{"compound": "gaseous GeMeI", "system": "name: iodo(methyl)germanium", "method": "ωB97X-D3(BJ)", "Hirshfeld charge on the Ge atom [e]": 0.28, "Hirshfeld charge on the methyl ligand [e]": -0.11, "Hirshfeld charge on the I atom [e]": -0.16}
{"compound": "gaseous GeMe3(Me-amd)⁺", "system": "doublet, cation of: (N,N'-dimethylacetamidinato)trimethylgermane", "method": "ωB97X-D3(BJ)", "Hirshfeld charge on the Ge atom [e]": 0.48, "Hirshfeld charge on each methyl ligand [e]": -0.03, "Hirshfeld charge on the N,N'-dimethylacetamidinato ligand [e]": 0.58, "Hirshfeld spin population on the Ge atom": 0.01, "Hirshfeld spin population on each methyl ligand": 0, "Hirshfeld spin population on the N,N'-dimethylacetamidinato ligand": 0.98}
{"compound": "gaseous GeH2(CF3)⁻", "system": "singlet, anion of: dihydrido(trifluoromethyl)germanium", "method": "ωB97X-D3(BJ)", "Hirshfeld charge on the Ge atom [e]": -0.29, "Hirshfeld charge on each H atom [e]": -0.15, "Hirshfeld charge on the trifluoromethyl ligand [e]": -0.42}
{"compound": "gaseous GeH3(NEt2)⁺", "system": "doublet, cation of: (diethylamino)germane", "method": "ωB97X-D3(BJ)", "Hirshfeld charge on the Ge atom [e]": 0.45, "Hirshfeld charge on each lone H on the central Ge [e]": -0.02, "Hirshfeld charge on the diethylamido ligand [e]": 0.59, "Hirshfeld spin population on the Ge atom": 0.03, "Hirshfeld spin population on each lone H on the central Ge": 0, "Hirshfeld spin population on the diethylamido ligand": 0.95}